First-principles data

Formula	Case	Method	Shortest Ag-Ru distance from the solute [Å]	Bader charge of the Ag solute [e]	Voronoi volume of the Ag solute [Å³]
Ag at the (20-21)[1-210] symmetric tilt grain boundary in hcp Ru	most stable site, one solute atom per 0.72 nm²	DFT (r2SCAN)	2.72	-0.09	15.5